Simulation summary

Calculations on the reactant complex of the gas-phase oxidative addition NbCp(CO)3 + H2O → NbHCp(OH)(CO)3 (spin multiplicity 1) with ωB97M-V//ωB97X-D3(BJ) (remark: not checked against measurements) yield an enthalpy at 298 K relative to the separated reactants of -74.8 kJ/mol. With rev-vdW-DF2, we obtain for Ni(acac)2 adsorbed on Ni/Si-terminated NiSi(111) precovered with 2.6 H per nm² (1.54 nm² cell, acac: acetylacetonate) a shortest bond from adsorbate Ni to surface Ni of 2.46 Å. Calculations on an O atom (bonded to 2 Ga and 2 Zn; 3.23 Å from the defect) at interstitial H (charge -1; as a hydroxyl; nearest metals Zn at 2.4 Å, Zn at 2.4 Å, Zn at 2.4 Å, Zn at 2.7 Å and Ga at 2.9 Å) in amorphous gallium zinc oxide with an atomic Ga:Zn ratio of 1:2 with r2SCAN (remark: such values missed their lab check; a learned potential made the glass; it may ionize in a larger cell; metals trap two of the electrons, and in HSE06 such forms are almost never as stable as charge +1; includes a lasting rearrangement of the glass; the sign means little, as η is near 1) yield a quadrupole coupling C_Q of ¹⁷O of -2.09 MHz and a field-gradient asymmetry η of 0.97. Calculations on Ti migration by the interstitial mechanism in Ta4N5 (space group I4/m) with RPBE on r²SCAN geometries (remark: not checked against measurements) yield a migration barrier (along [001]) of 4.89 eV, a upper bound on the migration barrier (in all three dimensions) of 5.05 eV and a solution energy at the highest saddle (against bulk Ti) of 4.14 eV. With DD-r²SCAN, we obtain for a tungsten interstitial defect (W(i)) in monoclinic HfO2 (space group P2_1/c, No. 14) (minimum-energy configuration at every charge state) (remark: the spin is unsure; not checked against measurements) a transition level above valence band (+1/0) of 5.02 eV, a pressure coefficient of the transition level's height above the valence band (+1/0) of -26 meV/GPa and a pressure coefficient of the transition level's depth below the conduction band (+1/0) of 34 meV/GPa. With HSE06, we obtain for Sn on Mg's site in MgO (space group Fm-3m) (net spin 1 μB at charge +1 and 0 μB at charge 0) (remark: one charge is never the lowest (negative U); such values missed their lab check) a relaxation energy (charge +1, from the geometry of charge 0) of 1.35 eV, a Huang Rhys factor (charge +1, from the geometry of charge 0) of 18, an effective phonon energy (charge +1, along the +1/0 configuration coordinate) of 72 meV, a relaxation energy (charge 0, from the geometry of charge +1) of 1.36 eV, a Huang Rhys factor (charge 0, from the geometry of charge +1) of 17 and an effective phonon energy (charge 0, along the +1/0 configuration coordinate) of 74 meV. Calculations on the reaction cyclo[CH(O)CHCHCH2CHCH]* → cyclo[CH(O)CHCHCHCHCH]* + H* on Rh(100) with r²SCAN+rVV10//rev-vdW-DF2 (remark: the same calculation in rev-vdW-DF2 missed its lab check) yield an activation barrier from the adsorbed reactant of 0.50 eV. Calculations on Mg on Al's site next to a vacancy of Al in wurtzite AlN (space group P63mc) (net spin 3 μB at charge -1 and 2 μB at charge -2) with DD-r²SCAN (remark: the spin is unsure; the pair isn't bound at some charges; the carrier moves to other atoms on the way, and a lower barrier may exist; such barriers missed their lab check, and real ones can be far lower) yield a Marcus capture barrier (hole capture at charge -2) of 1.53 eV. Calculations on the gas-phase ligand exchange MoO2(acac)2 + Al(CH3)2Cl → MoO2(acac)Cl + Al(acac)(CH3)2 (acac: acetylacetonate) with PW6B95-D3(BJ)//ωB97X-D3(BJ) (remark: not checked against measurements) yield an activation enthalpy at 298 K (from separated reactants, singlet path) of -75.4 kJ/mol. With HISS, we obtain for O interstitial in amorphous In-Ga-Zn-O (In:Ga:Zn = 2:1:2) (site adopting a peroxide structure at charge 0, where one O sits 2.12 Å from Ga and 2.23 Å from In, and the other 1.94 Å from Ga and 1.97 Å from Zn, electron chemical potential at the CBM, energies relative to ½O2) (remark: a learned potential made the glass; not checked against measurements, and a related check on crystals missed; one site in one model) a formation energy (charge -2) of -1.68 eV. Calculations on the aqueous cleavage of the Si-O bond of Si(OSiH3)F2-OSiH3 (a cluster model of SiO2) by F⁻ (2 further explicit waters, etchant at 1 mol/L, associative path) with r²SCAN-D4/SMD//B3LYP-D4 (remark: this method missed its lab check) yield a Gibbs energy of the reactant complex relative to the separated reactants (25 °C) of 31.0 kJ/mol, a Gibbs energy of the first intermediate relative to the separated reactants (adduct, 25 °C) of -28.1 kJ/mol, a Gibbs energy of the second transition state relative to the separated reactants (Si-O forms, 25 °C) of -1.0 kJ/mol, a Gibbs energy of the second intermediate relative to the separated reactants (adduct, 25 °C) of -4.2 kJ/mol, a Gibbs energy of the third transition state relative to the separated reactants (2 H transfers, 25 °C) of 23.8 kJ/mol and a Gibbs energy of the third intermediate relative to the separated reactants (adduct, 25 °C) of 20.1 kJ/mol. With r2SCAN, we obtain for a substrate-free layer, 0.5 nm thick, parallel to the (100) plane of Al2Sc (space group Fd-3m, No. 227) (5 atomic layers, symmetric Al termination) (remark: not checked against measurements) an excess energy over the bulk crystal (0 K, surplus atoms referred to Al metal) of 0.590 eV/atom and an excess energy per nominal surface area (0 K, surplus atoms referred to Al metal) of 1.32 J/m². With HSE06, we obtain for an yttrium–fluorine defect pair (Y(Zr)–F(O)) in HfZrO4 (space group Pc, No. 7) (polar orthorhombic phase, Hf and Zr in alternate (001) planes, charge -1, spin 1/2, on the O site with 1 Hf and 2 Zr at a mean 2.11 Å, about C1 symmetry, nucleus: F with 1 Zr at 2.19 Å, 1 Hf at 2.21 Å and 1 Y at 2.34 Å, part of the defect, 2.19 Å from the atom with the most spin) (remark: this charge is never the stable one; in a test radical the isotropic part was over 25% off the all-electron value) an isotropic ¹⁹F hyperfine coupling a of -4.79 MHz and an axial ¹⁹F hyperfine coupling b (A∥ = a + 2b) of 9.71 MHz. With HSE06, we obtain for chlorine replacing sulfur (Cl(S)) in 2H-MoS2 (N↑ − N↓ equivalent to 0 μB at q = +1 and 1 μB at q = 0) (remark: the carrier changes its orbital on the way; such barriers missed their lab check, and real ones can be far lower) a classical capture barrier from the configuration-coordinate curves (hole capture at charge 0) of 0.18 eV. With HSE06, we obtain for a Si vacancy with added 4 H near the interface of Si4O5N2 on Si(001) (1.0 Å into the Si from interface 1) (remark: one site in one model; a metastable level; the defect moves or rebonds away from this site; this method missed its lab check) a transition level above valence band of Si (+2/+1) of 0.45 eV. With RPBE, we obtain for a 2-atom Zn cluster on bare RuO2(110) (unreacted with the surface) (remark: the same calculation in r2SCAN+rVV10 missed its lab check; the slab's magnetism may be an artefact) an energy of the heaped or upright form less the flat-lying form of 1.31 eV. Calculations on a CH3OH surface species on tetragonal MoSi2(110) with Mo and Si in the outermost layer with rev-vdW-DF2 (remark: this method missed its lab check) yield an adsorption energy (negative if bound) of -0.88 eV and a formation energy (against CH4(g), H2O(g) and H2(g)) of 0.30 eV. With PBE0-D3(BJ)/SMD//B3LYP-D4, we obtain for the aqueous cleavage of the Hf-N bond of Hf(NH2)3-NHHf(NH2)3 (a cluster model of a nitrogen-rich nitride of Hf) by OH⁻ (hydrolysis reaction, 3 additional explicit waters, etchant concentration 1 mol/L) (remark: this method missed its lab check; the change with temperature is unreliable; the metal has fewer neighbors than in many solids, so may react far more easily than its film; the metal may hold too few waters; ωB97M-V's barriers on metals are below measured ones; forms with a further bridge, which can be much lower, were left out) a log10 of the Eyring rate per bond in s⁻¹ (80 °C, 1 mol/L of etchant) of 5.6. Calculations on As on C's site next to interstitial C in C (space group Fd-3m) (charge 0, spin 1/2, about Cs symmetry, nucleus: C with 3 C at 1.33 to 1.40 Å, part of the defect and with the most spin) with r²SCAN on HSE06 geometries (remark: its atoms moved far from the named sites; in a test radical the isotropic part was over 25% off the all-electron value) yield an isotropic ¹³C hyperfine coupling a of 128 MHz and an axial ¹³C hyperfine coupling b (A∥ = a + 2b) of 81.4 MHz. With optB88-vdW//rev-vdW-DF2, we obtain for the reaction CoCp2(g) + 5 HCHO(g) → Co(s) + 5 C2H2(g) + 5 CO(g) + 5 H2(g) (remark: this method missed its lab check, putting depositions too far uphill) an electronic reaction energy of 11.65 eV, a reaction free energy with each gas at 1 bar (200 °C) of 4.19 eV, a reaction free energy with each gas at 1 bar (300 °C) of 2.89 eV and a reaction free energy with each gas at 1 bar (400 °C) of 1.59 eV. With TASK on r²SCAN geometries, we obtain for GaN (P63mc) at a doping level of 1.2×10²¹ cm⁻³ (2.78% substitution of N by Sn) (neutral dopants arranged periodically, fixed undoped r2SCAN cell, without spin-orbit interaction) (remark: not checked against measurements) a theoretical mean energy of the majority-spin impurity band in the gap (above the valence band edge) of 1.43 eV, a theoretical bottom of the majority-spin impurity band in the gap (above the valence band edge) of 1.01 eV, a theoretical top of the majority-spin impurity band in the gap (above the valence band edge) of 1.87 eV, a filling of the majority-spin impurity band in the gap of 100 %, a share on Sn of the majority-spin impurity band in the gap of 34 % and a share on Sn's neighbors of the majority-spin impurity band in the gap of 23 %. With binary-encounter-Bethe (BEB) theory on G0W0 levels//ωB97X-D3(BJ), we obtain for gaseous Zn(Me-amd)2 (name: bis(N,N'-dimethylacetamidinato)zinc) (remark: not checked against measurements) an electron energy at the peak of the ionization cross section of 79 eV. With r2SCAN, we obtain for an O atom (bonded to 2 In, 1 Ga and 1 Zn; to 2 In and 1 Ga without the defect; 3.36 Å from the defect) at an O vacancy (charge +2; the missing O was bonded to 3 In; nearest metals In at 2.4 Å, In at 2.5 Å, In at 3.0 Å, Zn at 3.1 Å and In at 3.2 Å) in a-In–Ga–Zn–O with cation ratio In:Ga:Zn = 3:1:1 (remark: not checked against measurements; a learned potential made the glass; without the cell's charged background, about 0.2 eV higher per unit of positive charge; with the core hole its sign may differ) an initial-state O 1s binding-energy shift (relative to its element's mean in the defect-free film) of 0.11 eV and an initial-state O 1s binding-energy shift (relative to the same atom without the defect) of 0.13 eV. Calculations on Hf on Y's site in cubic Y2O3 (space group Ia-3) (charge 0, spin 1/2, on the Y site with 6 O at a mean 2.28 Å, about C1 symmetry, nucleus: Y with 6 O at 2.27 to 2.36 Å, 3.82 Å from the atom with the most spin) with DD-PBE0 on HSE06 geometries (remark: hardly checked against measurements for such a metal; the orbital term is left out, and may be large; the isotropic part lacks core polarization) yield an isotropic ⁸⁹Y hyperfine coupling a of -28.8 MHz and an axial ⁸⁹Y hyperfine coupling b (A∥ = a + 2b) of -1.40 MHz. Calculations on HF2⁻-induced splitting of AlCl2(H2O)-NHAl(OH)2(H2O) (AlN model cluster) at its Al–N bond under aqueous conditions (microsolvated by 3 extra waters, 1 mol/L etchant, metal binds the entering ligand first) with LC-ωPBE-D3(BJ)/SMD//B3LYP-D4 (remark: this method missed its lab check; the change with temperature is unreliable; the metal has fewer neighbors than in many solids, so may react far more easily than its film; the metal may hold too few waters; ωB97M-V's barriers on metals are below measured ones; forms with a further bridge, which can be much lower, were left out) yield a log10 of the Eyring rate per bond in s⁻¹ (80 °C, 1 mol/L of etchant) of 5.3. With HSE06 on r²SCAN geometries, we obtain for an interstitial Ti solute atom in hydrogen-containing amorphous silicon nitride (SiN:H, 20% H) (in charge state +4, EF = (E_VBM + E_CBM)/2, averaged over the most favourable site per cell) (remark: not checked against measurements; the glass is a bond-switching model) a solution energy (against a free Ti atom) of 0.31 eV. Calculations on an O atom (in CO2; bonded to C, and to Si of the surface) of reacted CO2 (inserted into a surface Si-Si bond) on Si(100)-(2×1) with the dangling bond of every dimer atom saturated by one F (at a coverage of 0.85/nm²) with PBEsol ΔSCF on r²SCAN+rVV10 geometries (remark: not checked against measurements; other products may be lower) yield a core-level O 1s binding-energy shift (relative to O bonded to C in gaseous CO2) of -3.04 eV. With rev-vdW-DF2, we obtain for SiF4 adsorbed on the Si-terminated HfSi(210) surface (b < c < a) (remark: this method missed its lab check) an adsorption energy (negative if bound) of -0.37 eV and a formation energy (against HF(g), SiH4(g) and H2(g)) of -5.52 eV. With HSE06 on r²SCAN geometries, we obtain for the nearest metal to an H on metal at an O vacancy holding two H (charge +2) in amorphous indium gallium oxide with an atomic In:Ga ratio of 1:5 (remark: such values missed their lab check; a learned potential made the glass; some sites include a lasting rearrangement of the glass) a size of the quadrupole coupling C_Q of ⁷¹Ga (mean over 9 sites where that is Ga) of 21.4 MHz, a size of the quadrupole coupling C_Q of ⁷¹Ga (lowest of 9 sites where that is Ga) of 7.2 MHz, a size of the quadrupole coupling C_Q of ⁷¹Ga (highest of 9 sites where that is Ga) of 40.6 MHz, a scatter (1σ) of the size of the quadrupole coupling C_Q of ⁷¹Ga (over 9 sites where that is Ga) of 10.0 MHz, a size of the quadrupole coupling C_Q of ⁷¹Ga (mean over the 4 sites where it's bonded to 3 O and 1 H) of 15.2 MHz and a size of the quadrupole coupling C_Q of ⁷¹Ga (mean over the 5 sites where it's bonded to 4 O and 1 H) of 26.4 MHz. Calculations on the etch step (*N)2SiF2 + HF(g) + HF(g) → (*N)SiF3 + *NH + HF(g) (HF breaking the Si-N back bond, with a second HF as the proton's relay; once the site has reacted with 1 HF; the site also has a dative bond to *NH) on amorphous Si3N4 surface terminated with 4.3 NH2 and 4.3 NH per nm² (at the Si that starts bonded to F at 1.64, F at 1.68, N at 1.86, N at 1.96 and N at 1.96 Å, whose 1.86 Å bond breaks, 1.16 nm² cell) with HSE06-D3(BJ)//r²SCAN+rVV10 (remark: one patch of a glass that a learned potential made; one site of one small amorphous model; other bonds change too; the saddle covers only a later part of the step; the surface is metastable, as it has a lower form) yield a theoretical gap of the thin slab with its surface states (at the transition state) of 5.02 eV. Calculations on Al on La's site next to N on O's site in hexagonal La2O3 (space group P-3m1) (in its lowest form at each charge) with r2SCAN (remark: not checked against measurements) yield a relaxation volume (charge +2, Fermi level at the valence band top) of -0.3 Å³ and a relaxation volume (charge +2, Fermi level at the conduction band bottom) of 0.3 Å³. Calculations on the etch step (*O)3Si(OCH3) + HF(g) + H2O(g) → (*O)3SiF + CH3OH(g) + H2O(g) (HF replacing OCH3, with H2O as the proton's relay) on OCH3-terminated α-cristobalite SiO2(101) at 4.9 OCH3 nm⁻² (A_cell = 1.63 nm²) with transition-state theory on RPBE//r²SCAN+rVV10 (remark: r2SCAN+rVV10 missed its lab check on barriers) yield a log10 of the rate constant of crossing the barrier in s⁻¹ (from the adsorbed state, 25 °C) of -10.8, a log10 of the rate constant of crossing the barrier in s⁻¹ (from the adsorbed state, 250 °C) of -1.4 and a log10 of the rate constant of crossing the barrier in s⁻¹ (from the adsorbed state, 600 °C) of 3.5.